Simulation summary

| formula | space group | case | theory | result |
|---|---|---|---|---|
| ZnW2S7 | C2 | - | r2SCAN+D4 | net moment 0.00 μB/atom |
| CuHgCl<sub>3</sub> | C2/c | - | r2SCAN+rVV10 | volume 22.9 Å³/atom |
| Po2O3(SO4) | Pmn21 | Bi on Po's site | r2SCAN+rVV10, against HSE06's band edges | dopant's acceptor level above the valence-band top 0.96 eV; defect's deepest level, from the nearer band edge 0.96 eV |
| BeGa<sub>2</sub>I<sub>4</sub> | P2<sub>1</sub>/c | - | r2SCAN+rVV10 | volume 33.9 Å³/atom |
| crystal of WSe<sub>2</sub> grown at anion share 0.7 and a temperature of 1100 °C, with niobium doping of 10^20.7 per cm³ | - | - | VASP (PBEsol with hybrid band edges) | log10 of the holes per cm³ 20.70; acceptor level 0.139 eV; supersaturation -0.107 eV |
| Sr–O in GaN | - | - | HSE06 with charge correction, and PBE+U band edges corrected to HSE06 | level above the valence edge 0.6244 eV |
| Si: the Si(001) surface with 1 C, 1 Ge and 1 H added, structure 6f394e | - | - | Our DFT code (PBEsol) | energy from the start -0.15 eV |
| orthorhombic CsCaI<sub>3</sub> | Pnma | - | HSE | calculated least direct gap 5.09 eV |
| CaLaRu<sub>2</sub>Ga<sub>2</sub> | P4mm | - | r²SCAN | net moment 0.00 μB/atom |
| germanium (dopant: gallium, concentration: 10^20.11 atoms/cm³, growth temperature: 500 °C) | - | - | VASP (PBEsol with hybrid band edges) | log10 of the holes per cm³ 20.11 |
| hcp Hf | P63/mmc | (11-20) surface | r²SCAN | surface energy 1.99 J/m2 |
| tetragonal CsPb2Cl5 | I4/mcm | - | HSE | calculated least direct gap 4.93 eV |
| KC<sub>2</sub> (0001) | P6<sub>3</sub>/mmc | - | r2SCAN+rVV10 | surface energy 0.20 J/m2 |
| Cs<sub>6</sub>Pb<sub>2</sub>O<sub>5</sub> | C2/m | - | r2SCAN+rVV10 | energy of formation -1.37 eV/atom |
| Ti2GaC MAX phase | P63/mmc | - | r²SCAN | volume 13.6 Å³/atom |
| Mo<sub>2</sub>As<sub>3</sub> | C2/m | - | r²SCAN | calculated band gap 0.00 eV |